Computed values

[r2SCAN] Sc3Co2In4 (space group #174) (remark: the magnetic order is undecided): total magnetic moment per atom = 0.07 μB/atom
[PBE] YRh (space group #63): total magnetic moment per atom = 0.00 μB/atom
[r2SCAN] BaDy2NiO5 (space group Immm) (remark: 4f moments left out): total magnetic moment per atom = 0.00 μB/atom
[r2SCAN] Ba2GdAlO5 (space group #11): total magnetic moment per atom = 0.00 μB/atom
[HSE06] rock-salt EuS: total magnetic moment per atom = 3.50 μB/atom; vs measured: saturation moment per atom = 3.48 μB (NaCl type)
[r2SCAN] Ca3Sb2 (space group #62): total magnetic moment per atom = 0.00 μB/atom
[r2SCAN] Pb3ZnTiGe4O14 (space group #5): total magnetic moment per atom = 0.00 μB/atom
[r2SCAN] ZrGaSb (space group #63): total magnetic moment per atom = 0.00 μB/atom
[PBEsol] LuInO3 (space group R-3): total magnetic moment per atom = 0.00 μB/atom
[r2SCAN] ThRhP (space group #194): total magnetic moment per atom = 0.00 μB/atom
[r2SCAN] PaAl4 (space group #63): total magnetic moment per atom = 0.00 μB/atom
[r2SCAN+rVV10] TlSe-type TlInS2: total magnetic moment per atom = 0.00 μB/atom
[r2SCAN+rVV10] ZnO (space group P4/nmm): total magnetic moment per atom = 0.00 μB/atom; vs measured: ZnO (P63mc): saturation moment per atom = 0.0045 μB (298 K, defect-induced magnetism, 480 nm thick film, maximum versus thickness; bulk is diamagnetic, SQUID magnetometry)
[r2SCAN] LiVO2(OH)2 (space group P21): total magnetic moment per atom = 0.00 μB/atom
[r2SCAN+rVV10] TlSbSe2 (space group #12): total magnetic moment per atom = 0.00 μB/atom
[r2SCAN+rVV10] trigonal Li2ZrF6: total magnetic moment per atom = 0.00 μB/atom
[PBEsol] kieserite-type MgSeO4·H2O: total magnetic moment per atom = 0.00 μB/atom
[r2SCAN] BaNb2O3(PO4)2 (space group #167): total magnetic moment per atom = 0.00 μB/atom
[r2SCAN] Lu3InS6 (space group #146): total magnetic moment per atom = 0.00 μB/atom
[r2SCAN+rVV10] MgTaO2N (space group P21/m): total magnetic moment per atom = 0.00 μB/atom
[r2SCAN] Nb2SnSb3 (space group #8): total magnetic moment per atom = 0.00 μB/atom
[r2SCAN+rVV10] TiSi2O6 (space group C2/c): total magnetic moment per atom = 0.00 μB/atom
[r2SCAN] Ac3Au2Si2 (space group #71): total magnetic moment per atom = 0.00 μB/atom
[LDA] Ba2ScInO5 (space group #46): total magnetic moment per atom = 0.00 μB/atom